DFT results

metathesis reaction Hf(CH<sub>3</sub>O)<sub>4</sub> + SiH<sub>2</sub>Cl<sub>2</sub> → Hf(CH<sub>3</sub>O)<sub>3</sub>Cl + SiH<sub>2</sub>ClOCH<sub>3</sub> in the gas phase by ωB97X-D3(BJ) → Hf-Cl distance (new bond in the first product) 2.38 Å, Hf-Cl Mayer bond order (new bond in the first product) 0.97, Hirshfeld charge on the Hf in the first product 0.82 e, Si-O distance (new bond in the second product) 1.63 Å, Si-O Mayer bond order (new bond in the second product) 1.20, Hirshfeld charge on the Si in the second product 0.41 e